Computed values

At the HSE06 on r2SCAN geometries level, an O atom (bonded to 1 In, 1 Ga and 1 Zn at 1.84 to 2.00 Å) in amorphous InGaZnO4 of low density (4.75 g/cm³) (defect-free, quenched sample 7) (remark: such values missed their lab check; a learned potential made the glass) shows a quadrupole coupling C_Q of ¹⁷O of 5.29 MHz.